{"compound": "freestanding (010)-oriented antipolar Pbca Hf0.5Zr0.5O2 thin film with a thickness of 6 cation layers", "system": "Miller indices referred to a 10.0 × 5.2 × 5.1 Å cell, alternating Hf and Zr planes, 5 H2O adsorbed per 51 Å² cell on each surface", "method": "one-shot HSE06 on r2SCAN+rVV10 orbitals and geometries", "remark": "the same calculation in r2SCAN+rVV10 missed its lab check", "γ_surf (mean of both faces, relative to the crystal and free H2O at 0 K) [J m-2]": -0.13, "adsorption energy per H2O relative to the bare film (negative if favorable) [eV]": -1.132}
{"compound": "isolated slab with 5 metal-atom layers built from bulk P21/c ZrO2 in the (-111) orientation", "system": "surface loading of 3 H2O for every 44 Å² of each face", "method": "PBEsol on r2SCAN+rVV10 geometries", "remark": "the same calculation in r2SCAN+rVV10 missed its lab check", "γ_surf (mean of both faces, relative to the crystal and free H2O at 0 K) [J m-2]": -0.19, "adsorption energy per H2O relative to the bare film (negative if favorable) [eV]": -1.175}